Simulation summary

[DD-r2SCAN] monoclinic HfO2 (P2_1/c, monoclinic), H_i-Zr_Hf complex, overall spin moment 1 μB when the defect charge is 0, 0 μB when it is -1, metastable arrangement when it is 0 (remark: one charge is never the lowest (negative U); the host also self-traps holes; such values missed their lab check): vertical emission energy for radiative hole capture at charge state -1 = 1.38 eV, vertical hole photoionization energy of the defect in charge state 0 = 5.23 eV
[HISS] α-quartz SiO2, Cu_i defect, overall spin moment 1 μB when the defect charge is 0, 0 μB when it is -1, metastable arrangement when it is 0 (remark: one charge is never the lowest (negative U); such values missed their lab check): vertical transition energy for radiative electron capture, initial charge state 0 = 3.09 eV, Franck-Condon photoionization energy for electron release from charge -1 = 5.62 eV, vertical emission energy for radiative hole capture at charge state -1 = 3.35 eV, vertical hole photoionization energy of the defect in charge state 0 = 5.88 eV
[DFT-r2SCAN] alpha-GaN, Hg_Ga defect, spin-polarized, total moment 2 μB at charge state +1 and 1 μB at charge state 0 (remark: one charge would lose its carrier to a band; such energies were too low in their lab check): vertical transition energy for radiative electron capture, initial charge state +1 = 2.18 eV, vertical hole photoionization energy of the defect in charge state +1 = 0.19 eV
[HISS] c-Si, V_Si-Ge_Si complex, overall spin moment 0 μB when the defect charge is 0, 1 μB when it is -1, metastable arrangement when it is -1 (remark: the spin is unsure; a lower electronic state was found; such values missed their lab check): vertical transition energy for radiative electron capture, initial charge state 0 = 0.27 eV, Franck-Condon photoionization energy for electron release from charge -1 = 0.80 eV, vertical emission energy for radiative hole capture at charge state -1 = 0.62 eV, vertical hole photoionization energy of the defect in charge state 0 = 1.15 eV